First-principles data

According to HSE06 on r2SCAN geometries, an O atom (bonded to 3 Ga at 1.81 to 1.96 Å) in amorphous Ga-Zn oxide (Ga:Zn = 5:1) (defect-free, quenched sample 6) (remark: such values missed their lab check; a learned potential made the glass) has a ¹⁷O quadrupole coupling C_Q (eQV_zz/h) of 4.58 MHz.

At the HSE06 on r2SCAN geometries level, an O atom (of a hydroxyl; neighbours Zn at 1.99 Å (which has 4 O), Zn at 1.99 Å (4 O), Zn at 2.03 Å (4 O); H at 0.966 Å; 0.97 Å from the defect) at an O vacancy holding two H (charge +2; as one H on metal and a hydroxyl; the missing O was bonded to 2 Ga and 1 Zn; nearest metals Ga at 1.7 Å, Zn at 2.0 Å, Ga at 2.9 Å, Zn at 3.0 Å and Ga at 3.3 Å) in Ga-Zn-O in the amorphous phase (Ga:Zn at. ratio 1:5) (remark: such values missed their lab check; a learned potential made the glass) shows a ¹⁷O quadrupole coupling C_Q (eQV_zz/h) of -6.42 MHz and an asymmetry parameter η of the electric field gradient tensor of 0.06.

According to LAK on r2SCAN geometries, an O atom (bonded to 2 In and 1 Ga; 2.94 Å from the defect) at an O vacancy (charge 0; the missing O was bonded to 1 In and 2 Ga; nearest metals Ga at 1.2 Å, In at 2.2 Å, Ga at 2.6 Å, Ga at 2.8 Å and Ga at 3.5 Å) in amorphous In-Ga oxide (In:Ga = 1:2) (remark: such values missed their lab check; a learned potential made the glass; the sign means little, as η is near 1) has a ¹⁷O quadrupole coupling C_Q (eQV_zz/h) of -4.63 MHz.

According to r2SCAN, an O atom (bonded to 4 In at 2.09 to 2.39 Å) (the higher in coupling of 2 such) in amorphous In-Zn oxide (In:Zn = 5:1) (defect-free, quenched sample 3) (remark: such values missed their lab check; a learned potential made the glass) has a ¹⁷O quadrupole coupling C_Q (eQV_zz/h) of 2.44 MHz and an asymmetry parameter η of the electric field gradient tensor of 0.18.

At the r2SCAN level, an O atom (bonded to 4 In; 2.91 Å from the defect) at an O vacancy holding one H (charge -1; as H on metal; the missing O was bonded to 4 In; nearest metals In at 2.0 Å, In at 2.4 Å, Zn at 2.6 Å, In at 2.8 Å and In at 2.8 Å) in amorphous multicomponent oxide with In, Ga and Zn cations in a mole ratio of 10:1:1 (remark: such values missed their lab check; a learned potential made the glass; it may ionize in a larger cell; metals trap two of the electrons, and in HSE06 such forms are almost never as stable as charge +1; includes a lasting rearrangement of the glass) shows a ¹⁷O quadrupole coupling C_Q (eQV_zz/h) of 2.22 MHz and an asymmetry parameter η of the electric field gradient tensor of 0.56.

According to r2SCAN, an O atom (bonded to 3 Ga; 3.49 Å from the defect) at an O vacancy (charge 0; the missing O was bonded to 3 Ga; nearest metals Ga at 1.5 Å, Ga at 1.6 Å, Ga at 2.1 Å, Ga at 3.3 Å and Ga at 3.4 Å) in In-Ga-O in the amorphous phase (In:Ga at. ratio 1:5) (remark: such values missed their lab check; a learned potential made the glass) has a ¹⁷O quadrupole coupling C_Q (eQV_zz/h) of 4.83 MHz and an asymmetry parameter η of the electric field gradient tensor of 0.18.

At the r2SCAN level, an O atom (bonded to 3 In and 1 Zn; 2.23 Å from the defect) at interstitial H (charge -1; as a hydroxyl; nearest metals Zn at 2.5 Å, Zn at 2.5 Å, In at 2.7 Å, In at 2.9 Å and Zn at 3.0 Å) in In-Zn-O in the amorphous phase (In:Zn at. ratio 1:2) (remark: such values missed their lab check; a learned potential made the glass; it may ionize in a larger cell; metals trap two of the electrons, and in HSE06 such forms are almost never as stable as charge +1; includes a lasting rearrangement of the glass) shows a ¹⁷O quadrupole coupling C_Q (eQV_zz/h) of 1.90 MHz and an asymmetry parameter η of the electric field gradient tensor of 0.41.

At the HSE06 on r2SCAN geometries level, an O atom (bonded to 2 Ga and 1 Zn; 2.67 Å from the defect) at an O vacancy (charge +2; the missing O was bonded to 3 Ga; nearest metals Ga at 2.5 Å, Ga at 3.3 Å, Zn at 3.3 Å, Zn at 3.4 Å and Ga at 3.5 Å) in Ga-Zn-O in the amorphous phase (Ga:Zn at. ratio 2:1) (remark: such values missed their lab check; a learned potential made the glass; includes a lasting rearrangement of the glass) shows a ¹⁷O quadrupole coupling C_Q (eQV_zz/h) of 5.92 MHz.

At the HSE06 on r2SCAN geometries level, an O atom (bonded to 3 Ga and 1 Zn at 1.91 to 2.04 Å) in Ga-Zn-O in the amorphous phase (Ga:Zn at. ratio 1:1) (defect-free, quenched sample 3) (remark: such values missed their lab check; a learned potential made the glass) shows a ¹⁷O quadrupole coupling C_Q (eQV_zz/h) of 1.19 MHz.

At the HSE06 on r2SCAN geometries level, an O atom (bonded to 1 In, 1 Ga and 2 Zn; to 1 Ga and 3 Zn without the defect; 2.50 Å from the defect) at an O vacancy holding one H (charge -1; as H on metal; the missing O was bonded to 2 In and 2 Zn; nearest metals Zn at 1.8 Å, Zn at 2.0 Å, In at 2.1 Å, In at 2.6 Å and Zn at 3.8 Å) in amorphous InGaZnO$_{4}$ (remark: such values missed their lab check; a learned potential made the glass; it may ionize in a larger cell; metals trap two of the electrons, and in HSE06 such forms are almost never as stable as charge +1) shows a ¹⁷O quadrupole coupling C_Q (eQV_zz/h) of -3.37 MHz.

At the LAK on r2SCAN geometries level, an O atom (bonded to 2 In and 1 Ga; to 3 In and 1 Ga without the defect; 2.47 Å from the defect) at an O vacancy holding two H (charge +2; as one H on metal and a hydroxyl; the missing O was bonded to 4 In; nearest metals In at 2.1 Å, In at 2.5 Å, In at 2.6 Å, In at 3.1 Å and In at 3.7 Å) in amorphous In-Ga-Zn oxide (In:Ga:Zn = 3:1:1) (remark: such values missed their lab check; a learned potential made the glass) shows a ¹⁷O quadrupole coupling C_Q (eQV_zz/h) of 4.62 MHz.

According to HSE06 on r2SCAN geometries, an O atom (bonded to 2 In and 1 Ga at 1.84 to 2.16 Å) in amorphous multicomponent oxide with In, Ga and Zn cations in a mole ratio of 4:1:1 (defect-free, quenched sample 5) (remark: such values missed their lab check; a learned potential made the glass) has a ¹⁷O quadrupole coupling C_Q (eQV_zz/h) of 4.09 MHz.

At the r2SCAN level, an O atom (neighbours Ga at 1.80 Å (which has 4 O), Zn at 1.91 Å (4 O), Ga at 1.97 Å (4 O); 2.47 Å from the defect) at interstitial H (charge -1; as H on metal; nearest metals Ga at 1.6 Å, Zn at 2.1 Å, In at 2.8 Å, Zn at 3.0 Å and Zn at 3.2 Å) in amorphous In-Ga-Zn oxide (In:Ga:Zn = 1:2:1) (remark: such values missed their lab check; a learned potential made the glass; usually not the lowest form at this charge) shows a ¹⁷O quadrupole coupling C_Q (eQV_zz/h) of 5.13 MHz and an asymmetry parameter η of the electric field gradient tensor of 0.45.

According to LAK on r2SCAN geometries, an O atom (bonded to 1 In and 2 Ga; 3.40 Å from the defect) at an O vacancy holding two H (charge 0; as two H on metals; the missing O was bonded to 3 In and 1 Ga; nearest metals In at 1.9 Å, In at 2.1 Å, Ga at 2.4 Å, In at 2.5 Å and In at 3.9 Å) in In-Ga-O in the amorphous phase (In:Ga at. ratio 1:1) (remark: such values missed their lab check; a learned potential made the glass) has a ¹⁷O quadrupole coupling C_Q (eQV_zz/h) of 5.06 MHz.

At the r2SCAN level, an O atom (bonded to 4 Zn; 2.85 Å from the defect) at interstitial H (charge +1; as a hydroxyl; nearest metals Zn at 2.3 Å, In at 2.5 Å, In at 2.5 Å, In at 2.7 Å and In at 2.8 Å) in amorphous In-Zn oxide (In:Zn = 1:3) (remark: such values missed their lab check; a learned potential made the glass) shows a ¹⁷O quadrupole coupling C_Q (eQV_zz/h) of -1.51 MHz and an asymmetry parameter η of the electric field gradient tensor of 0.73.

According to r2SCAN, an O atom (bonded to 3 Ga; 3.70 Å from the defect) at interstitial H (charge -1; as H on metal; nearest metals Ga at 1.6 Å, Ga at 1.8 Å, Ga at 2.8 Å, Ga at 2.8 Å and Ga at 3.0 Å) in amorphous Ga$_{2}$O$_{3}$ (remark: such values missed their lab check; a learned potential made the glass; usually not the lowest form at this charge; includes a lasting rearrangement of the glass) has a ¹⁷O quadrupole coupling C_Q (eQV_zz/h) of 4.64 MHz and an asymmetry parameter η of the electric field gradient tensor of 0.42.